{"compound": "underdense amorphous InGaZnO4 of density 4.75 g/cm³", "system": "O atom (of a hydroxyl; neighbours Ga at 1.88 Å (which has 3 O), In at 2.21 Å (6 O); H at 0.964 Å; 0.96 Å from the defect) at an O vacancy holding two H (charge +2; as one H on metal and a hydroxyl; the missing O was bonded to 1 In, 1 Ga and 1 Zn; nearest metals Ga at 1.8 Å, In at 2.1 Å, Zn at 2.6 Å, Ga at 3.1 Å and Zn at 3.8 Å)", "method": "r2SCAN ΔSCF", "remark": "a learned potential made the glass; without the cell's charged background, about 0.2 eV higher per unit of positive charge", "O 1s core-level shift (CLS) from the mean O binding energy in the pristine film [eV]": 2.37}